DFT results

[r²SCAN] amorphous InGaZnO4 with a low mass density of 5.53 g cm⁻³, O atom (bonded to 1 In, 1 Ga and 2 Zn at 1.85 to 2.41 Å), defect-free, quenched sample 2 (remark: such values missed their lab check; a learned potential made the glass): ¹⁷O quadrupolar coupling constant C_Q = 3.90 MHz, quadrupolar asymmetry parameter η_Q = 0.72
[HSE06 on r2SCAN geometries] amorphous In-Ga-Zn-O (In:Ga:Zn = 2:1:1), O atom (bonded to 2 In and 1 Ga; 3.53 Å from the defect) at an O vacancy holding one H (charge -1; as H on metal; the missing O was bonded to 4 In; nearest metals In at 1.9 Å, In at 2.4 Å, In at 2.7 Å, In at 2.9 Å and In at 3.5 Å) (remark: such values missed their lab check; a learned potential made the glass; it may ionize in a larger cell; metals trap two of the electrons, and in HSE06 such forms are almost never as stable as charge +1): ¹⁷O quadrupolar coupling constant C_Q = 5.20 MHz
[HSE06 on r2SCAN geometries] amorphous In-Ga-Zn-O (In:Ga:Zn = 10:1:1), O atom (bonded to 3 In; 3.59 Å from the defect) at an O vacancy (charge 0; the missing O was bonded to 3 In; nearest metals In at 1.3 Å, In at 1.9 Å, In at 2.5 Å, In at 3.6 Å and In at 3.6 Å) (remark: such values missed their lab check; a learned potential made the glass; includes a lasting rearrangement of the glass): ¹⁷O quadrupolar coupling constant C_Q = 5.02 MHz
[r²SCAN] amorphous Ga2O3 (a-Ga2O3), O atom (bonded to 3 Ga; 2.46 Å from the defect) at an O vacancy (charge +2; the missing O was bonded to 3 Ga; nearest metals Ga at 2.1 Å, Ga at 2.1 Å, Ga at 2.3 Å, Ga at 2.7 Å and Ga at 3.1 Å) (remark: such values missed their lab check; a learned potential made the glass): ¹⁷O quadrupolar coupling constant C_Q = 6.07 MHz, quadrupolar asymmetry parameter η_Q = 0.33
[r²SCAN] amorphous In2O3, O atom (bonded to 4 In; 2.83 Å from the defect) at an O vacancy holding one H (charge +1; as H on metal; the missing O was bonded to 3 In; nearest metals In at 2.1 Å, In at 2.3 Å, In at 3.1 Å, In at 3.7 Å and In at 3.9 Å) (remark: such values missed their lab check; a learned potential made the glass; includes a lasting rearrangement of the glass): ¹⁷O quadrupolar coupling constant C_Q = -2.05 MHz, quadrupolar asymmetry parameter η_Q = 0.13